Task: estimate the r²SCAN+D3(BJ) result for monoclinic MgZnBi (space group C2/m).
Answer: density of states within about 0.2 eV of the Fermi level 0.197 states/eV per atom

Task: estimate the r²SCAN+rVV10 result for the (100) facet of orthorhombic HfNiGe (space group Pnma) (9.7 Å film).
Answer: theoretical band gap 0.00 eV

Q: What does GGA-PBEsol give for a neutral O vacancy in Ti3ZnO (space group Cmcm) (30-atom cell)?
A: The density of states within about 0.4 eV of the Fermi level is 0.841 states/eV per atom.

Task: estimate the GGA-PBEsol result for the (100) facet of orthorhombic NaIO3 (space group Pnma) (9.6 Å film).
Answer: ionization potential 7.06 eV